Calculated properties

formula & theory & F-C distance in the transition state (breaking bond) [Å] & magnitude of the transition state's imaginary frequency (rigid slab) [cm-1] & net Bader charge on the adsorbate in the transition state [e] & zero-point correction to the forward barrier [eV] \\
\hline
CF$_{4}$(ads) → CF$_{3}$(ads) + F(ads) on the Rh(211) surface & rev-vdW-DF2 & 2.22 & 99 & -0.47 & -0.09 \\